Computed values

Q: What does DFT (PBEsol) give for the (111) facet of cubic Rb2NbCl6 (space group Fm-3m) (17.2 Å film)?
A: The surface energy γ is 0.07 J/m2.

Task: estimate the MS2 result for bcc Fe.
Answer: density of states N(E) averaged over approximately EF ± 0.4 eV 0.832 states/eV per atom, DOS spin polarization near EF 35.13 % and largest local spin magnetic moment μ_spin 1.990 μ_B
Experimentally, it has an ordered moment of 2.2 μB (for Fe, polarized neutron diffraction).

Q: What does hybrid DFT (HSE06) give for a neutral As vacancy (next to 3 Co, 1 Pd and 4 Ti) in Ti3Co2Pd2As4 (space group Pm) (33-atom cell)?
A: The density of states N(E) averaged over approximately EF ± 0.4 eV is 0.237 states/eV per atom, the DOS spin polarization near EF is -28.23 %, the cell spin magnetic moment is 5.101 μ_B and the largest local spin magnetic moment μ_spin is 1.832 μ_B.

Q: What does MACE-MPA-0 (machine-learned potential) give for monoclinic Mg5VO6 (space group C2/m)?
A: The Hill-averaged shear modulus GH is 96.77 GPa, the Hill Young's modulus EH is 237.7 GPa, the VRH Poisson's ratio is 0.228, the vL (polycrystal) is 8.586 km/s, the transverse acoustic velocity vT in polycrystalline form is 5.096 km/s and the Debye characteristic temperature from elastic data is 780.6 K.

Q: What does r2SCAN+rVV10 give for a Bi_{Ru} center in cubic RuO2 (space group Pa-3) (25% Bi)?
A: The density of states N(E) averaged over approximately EF ± 0.4 eV is 0.568 states/eV per atom.

Q: What does PET-MAD-S 1.6 (machine-learned potential) give for a K_{i}^0 center in rhombohedral FrKCl2 (space group R-3m) (28-atom cell, from the pure elements)?
A: The defect formation energy is 0.90 eV.

Task: estimate the HSE06+D3 result for trigonal Sn3S5Se (space group P31m).
Answer: conduction-band effective mass 0.43 mₑ

Task: estimate the DFT (PBEsol) result for the (10-10) facet of trigonal Ba7Sr4Ca (space group P-3m1) (17.5 Å film).
Answer: workfunction 2.45 eV

Q: What does hybrid DFT (HSE06) give for monoclinic ScNbO4 (space group C2/m)?
A: The unit-cell edge length a is 12.85 Å, the lattice constant b is 3.889 Å, the unit cell dimension c is 6.831 Å, the mass per unit volume is 4.107 g/cm^3, the avg. NN distance rNN is 1.922 Å and the ∠(a, c) of the conventional cell is 107.0 °.

Q: What does hybrid DFT (HSE06) give for a Fe_{Sb} center in rhombohedral Sb2Se2Te (space group R-3m) (1 in 14)?
A: The computed widest gap in the density of states around EF is 0.837 eV, the computed E_LUMO − E_HOMO is 0.837 eV, the cell spin magnetic moment is 5 μ_B and the largest local spin magnetic moment μ_spin is 3.867 μ_B.

Q: What does r2SCAN+SOC give for a Pt_{Au} center (next to 6 Au and 6 Cu) in trigonal Au7Cu2 (space group P-31m) (1 in 21) (remark: doubtful)?
A: The density of states N(E) averaged over approximately EF ± 0.4 eV is 0.259 states/eV per atom.

Q: What does DFT (PBEsol) give for the (100) facet of tetragonal VGa3 (space group I4/mmm) (5.5 Å film) (remark: doubtful)?
A: The DOS spin polarization near EF is -20.88 %.

Task: estimate the hybrid DFT (HSE06) result for the (110) facet of tetragonal V4W3Cr (space group P4/mmm) (6.4 Å film).
Answer: density of states N(E) averaged over approximately EF ± 0.2 eV 0.769 states/eV per atom

Task: estimate the hybrid DFT (HSE06) result for Al substituting for In (site 3 of 3) in In7GaAs8 (space group I-4m2) (1 in 14) (remark: doubtful: it includes the strain energy of another functional's geometry).
Answer: ΔE_sub -0.61 eV

Task: estimate the hybrid DFT (HSE06) result for monoclinic MgHf5Ir6 (space group C2/m).
Answer: density of states N(E) averaged over approximately EF ± 0.4 eV 0.323 states/eV per atom

Task: estimate the WC result for Pt5Ag6 (space group Cm).
Answer: density of states N(E) averaged over approximately EF ± 0.4 eV 0.567 states/eV per atom